DFT results

When I-4 Ti3Ge(100) on Pna21 MgSiN2(010) is calculated with r²SCAN+rVV10, the shortest nearest-neighbor distance across the interface is 1.88 Å and the interface dipole is 0.62 eV. We ran r²SCAN+rVV10 on a TaAs2(20-1)/AlInAs2(100) [zincblende (110)] stack and found that its shortest nearest-neighbor distance across the interface is 2.41 Å and its interface dipole is 0.65 eV. We ran r²SCAN+rVV10 on Im-3m Ta(100) on Fm-3m GeTe(100) and found that its shortest nearest-neighbor distance across the interface is 2.51 Å and its interface dipole is -0.59 eV. When a SrHCl(001)/ZnGa2O4(100) stack is calculated with r²SCAN+rVV10, the shortest nearest-neighbor distance across the interface is 2.37 Å and the interface dipole is -1.12 eV. When a NiAl(110)/MgCN2(11-20) stack is calculated with r²SCAN+rVV10, the shortest nearest-neighbor distance across the interface is 2.06 Å and the interface dipole is 1.21 eV. When a RuO2(101)/trigonal La2O3(0001) stack is calculated with r²SCAN+rVV10, the shortest nearest-neighbor distance across the interface is 1.99 Å and the interface dipole is 1.22 eV. When a Ti3Al(10-10)/As2SO6(001) stack is calculated with r²SCAN+rVV10, the shortest nearest-neighbor distance across the interface is 1.92 Å and the interface dipole is -2.00 eV. We ran r²SCAN+rVV10 on an Au(111)/InPO4(011) stack and found that its shortest nearest-neighbor distance across the interface is 2.27 Å. We ran r²SCAN+rVV10 on a LuIr2(110)/Na2O(110) stack and found that its shortest nearest-neighbor distance across the interface is 2.00 Å and its interface dipole is 3.03 eV. We ran r²SCAN+rVV10 on Pm-3m LuMg(110) on Pnma GeS(001) and found that its shortest nearest-neighbor distance across the interface is 2.41 Å and its interface dipole is -0.56 eV. When Cmcm SrSn(010) on P63mc CdSe(10-10) is calculated with r²SCAN+rVV10, the shortest nearest-neighbor distance across the interface is 2.82 Å and the interface dipole is -2.30 eV. When P42/mnm IrO2(110) on I-4 ZnIn2Te4(100) is calculated with r²SCAN+rVV10, the shortest nearest-neighbor distance across the interface is 1.97 Å and the interface dipole is 0.83 eV. We ran r²SCAN+rVV10 on a monoclinic MoO2(010)/Ba3V2O8(0001) stack and found that its shortest nearest-neighbor distance across the interface is 2.85 Å and its interface dipole is 1.26 eV. When a Nb3Te4(10-10)/SrAu2O4(112) stack is calculated with r²SCAN+rVV10, the shortest nearest-neighbor distance across the interface is 1.77 Å and the interface dipole is -2.14 eV. When Im-3m Nb(110) on R-3m B6As(01-12) is calculated with r²SCAN+rVV10, the shortest nearest-neighbor distance across the interface is 2.26 Å and the interface dipole is 0.37 eV. We ran r²SCAN+rVV10 on a LaSb(100)/monoclinic HfO2(11-1) stack and found that its shortest nearest-neighbor distance across the interface is 2.32 Å and its interface dipole is -0.01 eV. When a CuAl2(110)/As2Se3(010) stack is calculated with r²SCAN+rVV10, the shortest nearest-neighbor distance across the interface is 2.43 Å and the interface dipole is -0.22 eV. We ran r²SCAN+rVV10 on Pm-3m TbMg(110) on P21/m V2O5(001) and found that its shortest nearest-neighbor distance across the interface is 1.93 Å and its interface dipole is -3.26 eV. When a Rh(100)/Ca3V2O8(100) stack is calculated with r²SCAN+rVV10, the shortest nearest-neighbor distance across the interface is 2.10 Å and the interface dipole is 1.15 eV. When P4/mmm BaNb4O6(001) on F-43m GaSb(110) is calculated with r²SCAN+rVV10, the shortest nearest-neighbor distance across the interface is 2.94 Å and the interface dipole is -0.79 eV. When R-3c Ni3C(11-23) on P2/c InNbO4(010) is calculated with r²SCAN+rVV10, the shortest nearest-neighbor distance across the interface is 1.93 Å and the interface dipole is 0.73 eV. When a Co2MnSi(110)/SiC(110) [F-43m] stack is calculated with r²SCAN+rVV10, the shortest nearest-neighbor distance across the interface is 1.97 Å and the interface dipole is -0.51 eV. When a V(100)/Te(10-10) stack is calculated with r²SCAN+rVV10, the shortest nearest-neighbor distance across the interface is 2.62 Å and the interface dipole is -0.74 eV. We ran r²SCAN+rVV10 on a RuO2(101)/MoSe2(0001) stack and found that its shortest nearest-neighbor distance across the interface is 2.88 Å and its interface dipole is 0.26 eV. We ran r²SCAN+rVV10 on a CoSi(111)/CaO2H2(0001) stack and found that its shortest nearest-neighbor distance across the interface is 2.07 Å and its interface dipole is 4.23 eV. When a CoSi2(110)/GeSe(001) stack is calculated with r²SCAN+rVV10, the shortest nearest-neighbor distance across the interface is 2.25 Å and the interface dipole is 0.70 eV. When a LaMg(110)/ErAuSn(110) stack is calculated with r²SCAN+rVV10, the shortest nearest-neighbor distance across the interface is 2.71 Å and the interface dipole is -0.71 eV. When Pm-3m RuAl(110) on P-3m1 Nd2O3(0001) is calculated with r²SCAN+rVV10, the shortest nearest-neighbor distance across the interface is 1.91 Å and the interface dipole is 1.78 eV. When a RuAl(100)/InN(11-20) stack is calculated with r²SCAN+rVV10, the shortest nearest-neighbor distance across the interface is 1.92 Å and the interface dipole is 0.23 eV. We ran r²SCAN+rVV10 on an ErMg(111)/OsAs2(010) stack and found that its shortest nearest-neighbor distance across the interface is 2.62 Å and its interface dipole is -2.03 eV. When a CaAg(010)/Cu2MgSiSe4(110) stack is calculated with r²SCAN+rVV10, the shortest nearest-neighbor distance across the interface is 2.50 Å and the interface dipole is -1.04 eV. When a Si(111)/rhombohedral InSe(0001) stack is calculated with r²SCAN+rVV10, the shortest nearest-neighbor distance across the interface is 2.33 Å.